Computed values

r²SCAN run on B4PAsSb2 (#160), (11-20) slab, 5.2 Å thick finished: computed band gap = 0.00 eV
HISS run on AcBr2I (Cmcm), (110) surface, 8.9 Å film finished: computed band gap = 4.21 eV
HSE run on CdCu2GeSSe3 (#8), (010) slab, 12.0 Å thick finished: computed band gap = 1.63 eV
LDA run on WV2Si5Ge (#5) finished: computed band gap = 0.00 eV